| compound | symmetry | case | method | remark | result |
|---|---|---|---|---|---|
| GaScNaF₇ | C2 | element: Na, temperature: 600, vacancies: 2 | PET-MAD, by classical dynamics | an upper limit | log10 of the Na tracer diffusion coefficient (or its upper bound) at 600 K with 2% Na vacancies, from MD with a universal interatomic potential -7.34 cm²/s; log10 partial ionic conductivity of sodium at 600 K with 2% of Na sites unoccupied (MD with a universal ML force field, value or upper bound) -2.98 S/cm |
| BaNaBO₃ | C2/m | element: Na, temperature: 600, vacancies: 2 | PET-MAD, by classical dynamics | an upper limit | log10 of the Na tracer diffusion coefficient (or its upper bound) at 600 K with 2% Na vacancies, from MD with a universal interatomic potential -7.45 cm²/s; log10 partial ionic conductivity of sodium at 600 K with 2% of Na sites unoccupied (MD with a universal ML force field, value or upper bound) -2.89 S/cm |
| AlNaF₄ | C2/m | element: Na, temperature: 600, vacancies: 2 | PET-MAD, by classical dynamics | an upper limit | log10 of the Na tracer diffusion coefficient (or its upper bound) at 600 K with 2% Na vacancies, from MD with a universal interatomic potential -5.45 cm²/s; log10 partial ionic conductivity of sodium at 600 K with 2% of Na sites unoccupied (MD with a universal ML force field, value or upper bound) -0.87 S/cm |
| Na3YCl6 | Fddd | element: Na, temperature: 600, vacancies: 2 | PET-MAD, by classical dynamics | - | log10 of the Na tracer diffusion coefficient (or its upper bound) at 600 K with 2% Na vacancies, from MD with a universal interatomic potential -5.23 cm²/s; log10 partial ionic conductivity of sodium at 600 K with 2% of Na sites unoccupied (MD with a universal ML force field, value or upper bound) -0.39 S/cm; Ea for Na diffusion (2% Na-site vacancies, uMLIP-MD) 0.34 eV |
| Na₅O₄H₃ | Cm | element: Na, temperature: 600, vacancies: 2 | PET-MAD, by classical dynamics | an upper limit | log10 of the Na tracer diffusion coefficient (or its upper bound) at 600 K with 2% Na vacancies, from MD with a universal interatomic potential -5.49 cm²/s; log10 partial ionic conductivity of sodium at 600 K with 2% of Na sites unoccupied (MD with a universal ML force field, value or upper bound) -0.50 S/cm |